gas-phase dissociative ionization e⁻ + Br2 → Br⁺ + Br + 2 e⁻, parent molecule: bromine
functional: r²SCAN-D4//ωB97X-D3(BJ)
thermochemical threshold at 0 K: 13.80 eV

gas-phase ion-pair formation e⁻ + Ta(NtBu)(NMe2)3 → Ta(NMe2)3⁺ + NtBu⁻ + e⁻
functional: ωB97M-V//ωB97X-D3(BJ)
remark: not checked against measurements
thermochemical threshold at 0 K: 10.85 eV

the gas-phase dissociative ionization e⁻ + ZrF3(NH2) → ZrF2(NH2) + F⁺ + 2 e⁻
functional: ωB97M-V//ωB97X-D3(BJ)
remark: not checked against measurements
thermochemical threshold at 0 K: 24.11 eV

electron-attachment-induced cleavage of vapor-phase InCl(PH3) into neutral In(PH3) and the atomic chlorine anion
functional: r²SCAN-D4//ωB97X-D3(BJ)
remark: not checked against measurements
thermochemical threshold at 0 K: 0.87 eV

the gas-phase dissociative electron attachment e⁻ + SOBr → SBr + O⁻
functional: r²SCAN-D4//ωB97X-D3(BJ)
remark: not checked against measurements
thermochemical threshold at 0 K: 3.43 eV

gas-phase dissociative electron attachment e⁻ + In(EtCp)Me2 → InMe2⁻ + EtCp
functional: ωB97M-V//ωB97X-D3(BJ)
remark: not checked against measurements
thermochemical threshold at 0 K: 1.31 eV

the gas-phase dissociative ionization e⁻ + AlCl3(AsH3) → AlCl3 + AsH3⁺ + 2 e⁻
functional: r²SCAN-D4//ωB97X-D3(BJ)
remark: not checked against measurements
thermochemical threshold at 0 K: 10.35 eV

reaction CHFI2(g) + e⁻ → CFI2⁻(g) + H(g)
functional: PBE0-D3(BJ)//ωB97X-D3(BJ)
remark: not checked against measurements
thermochemical threshold at 0 K: 1.47 eV

gas-phase EI fragmentation AlH2(CF3) + e⁻ → [AlH(CF3)]⁺ (rearrangement ion) + H + 2e⁻
functional: B2GP-PLYP-D3(BJ)//ωB97X-D3(BJ)
remark: not checked against measurements
thermochemical threshold at 0 K: 9.58 eV

ion-pair production in the gas phase (e + AsHBr → AsBr⁺ + H⁻ + e)
functional: r²SCAN-D4//ωB97X-D3(BJ)
remark: not checked against measurements
thermochemical threshold at 0 K: 10.88 eV

gas-phase dissociative electron attachment e⁻ + Si(NEtMe)(OMe)3 → Si(OMe)3 + NEtMe⁻
functional: PBE0-D3(BJ)//ωB97X-D3(BJ)
remark: not checked against measurements
thermochemical threshold at 0 K: 3.64 eV

gas-phase dissociative electron attachment e⁻ + MoCpH(CO)2 → MoCp(CO)2 + H⁻
functional: PBE0-D3(BJ)//ωB97X-D3(BJ)
remark: not checked against measurements; a ground state's spin is unsure
thermochemical threshold at 0 K: 2.04 eV

gas-phase dissociative ionization e⁻ + Se(NHMe)2 → Se(NHMe)⁺ + NHMe + 2 e⁻
functional: B2GP-PLYP-D3(BJ)//ωB97X-D3(BJ)
remark: not checked against measurements
thermochemical threshold at 0 K: 10.08 eV

the gas-phase dissociative electron attachment e⁻ + Ru(EtCp)Et(CO) → RuEt(CO)⁻ + EtCp
functional: r²SCAN-D4//ωB97X-D3(BJ)
remark: not checked against measurements; a ground state's spin is unsure
thermochemical threshold at 0 K: 3.02 eV

dissociative electron attachment to gas-phase CF3SO3H producing CF3SO2⁻ and OH, parent molecule: trifluoromethanesulfonic acid
functional: r²SCAN-D4//ωB97X-D3(BJ)
remark: not checked against measurements
thermochemical threshold at 0 K: 0.36 eV

the gas-phase ion-pair formation e⁻ + MoCl5(NHMe2) → MoCl5⁻ + HNMe2⁺ + e⁻
functional: PBE0-D3(BJ)//ωB97X-D3(BJ)
remark: not checked against measurements
thermochemical threshold at 0 K: 5.09 eV